Simulation summary

CaZrIr₂Al (I4̄m2, no. 119), (100)-oriented surface, slab thickness = 4.2 Å
functional: vdW-DF3-opt1
remark: doubtful
near-Fermi-level density of states (DOS, window half-width ≈ 0.2 eV): 0.724 states/eV per atom

ZnAl (P4/mmm), (110) surface, 11.9 Å film
functional: rev-vdW-DF2
near-Fermi-level density of states (DOS, window half-width ≈ 0.2 eV): 0.375 states/eV per atom

BiGaO₃ (Cm, no. 8)
functional: r²SCAN
m_e*: 0.38 m0

Ba₈Pt₂Pd₃ (C2/m, no. 12), neutral antisite palladium on the platinum sublattice (Pd_{Pt}), 26 atoms per supercell
functional: optB88-vdW
near-Fermi-level density of states (DOS, window half-width ≈ 0.4 eV): 0.515 states/eV per atom

Hf₃Pd₃Zn₂ (P6₃/mcm, no. 193), substitutional copper on the zinc site (Cu_{Zn}), site fraction 1/8
functional: r²SCAN
remark: doubtful: the average over energy may be far from the value at the Fermi level itself, and can even change the other way
near-Fermi-level density of states (DOS, window half-width ≈ 0.4 eV): 0.612 states/eV per atom

Y₂Ag₂Sn (P4/mbm, no. 127), (100)-oriented surface, slab thickness = 11.4 Å
functional: HSE
near-Fermi-level density of states (DOS, window half-width ≈ 0.2 eV): 0.606 states/eV per atom

Ru₃CuAl₆ (Amm2, no. 38), neutral missing aluminum atom (v_{Al}) (site 2 of 6), 30 atoms per supercell
functional: r²SCAN
average outward breathing displacement of the defect's nearest neighbours: -0.039 Å
largest displacement of a host atom: 0.212 Å

BaYNO (Pca2₁, no. 29), (100)-oriented surface, slab thickness = 10.7 Å
functional: GGA-PBEsol
surface energy: 0.84 J m-2

Ba₂SiSe₅ (Cm, no. 8)
functional: r²SCAN
lattice parameter along the a axis: 8.689 Å
b lattice parameter: 10.55 Å
c lattice constant: 6.815 Å

Ca4Pt4Si3Ge (R3)
functional: r²SCAN
cell volume per atom: 21.6 Å³ per atom

TaCo₃ (P6₃/mmc, no. 194), (0001)-oriented surface, slab thickness = 6.2 Å
functional: HSE03
calculated band-gap energy: 0.00 eV

Co₃Pt₂Al (P4/mmm, no. 123), (110)-oriented surface, slab thickness = 7.6 Å
functional: BLYP
remark: doubtful: it includes the strain energy of another functional's geometry
surface energy: 1.65 J m-2

Au₄In₃Sb (Cm, no. 8)
functional: RPA@r2SCAN
remark: doubtful: it includes the strain energy of another functional's geometry
energy of mixing ΔE_mix (reference states: AuSb and AuIn, both in space group P21/m): 10.25 meV/atom

HfTi₅AlC₃ (R3m, no. 160), neutral antisite aluminum on the carbon sublattice (Al_{C}) (site 1 of 3), 40 atoms per supercell
functional: SOGGA11
near-Fermi-level density of states (DOS, window half-width ≈ 0.4 eV): 0.578 states/eV per atom

Ge4Si3 (I-4m2), neutral Si vacancy (site 3 of 3), 28-atom cell, Si-rich
functional: r2SCAN+SOC
remark: doubtful: it includes the strain energy of another functional's geometry
ΔE_f: 2.88 eV

Ge₁₁Si₅ (P3m1, no. 156), neutral missing germanium atom (v_{Ge}) (site 11 of 11), 48 atoms per supercell
functional: r²SCAN
average outward breathing displacement of the defect's nearest neighbours: -0.381 Å
largest displacement of a host atom: 0.415 Å